Calculated properties

Task: estimate the MVS result for Hf2AuAs4 (P-4m2).
Answer: density of states within about 0.2 eV of the Fermi level 0.144 states/eV per atom

Q: What does PBE0 give for C$_6$HCl$_2$N$_3$O$_6$ (C2, #5)?
A: The calculated smallest direct gap is 4.758 eV.

Q: What does rev-vdW-DF2 give for manganese tribromide (MnBr$_3$) (R$\bar{3}$, #148) (AFM, alternating (10$\bar{1}$0) planes)?
A: The volume is 27 Å³/atom.

Task: estimate the r2SCAN+rVV10 result for Sb$_3$AsBi$_{12}$ (R3m, #160).
Answer: volume 35 Å³/atom